Calculated properties

At the r²SCAN level, Fe2PtCu (Cmmm) shows an iron site moment of 3.11 Bohr magnetons, a platinum site moment of 0.38 Bohr magnetons and a copper site moment of 0.07 Bohr magnetons.
At the r²SCAN level, hexagonal Ga3RuMg2 (P63/mmc) shows a ruthenium site moment of 0.29 Bohr magnetons.
At the r²SCAN level, Eu3ReO6(BO3) (P63) shows a europium site moment of 6.19 Bohr magnetons and a rhenium site moment of 0.04 Bohr magnetons.
According to r²SCAN, cubic IrAgBa2O6 (Fm-3m) has a silver site moment of 0.38 Bohr magnetons, an iridium site moment of 1.08 Bohr magnetons and an oxygen site moment of 0.24 Bohr magnetons.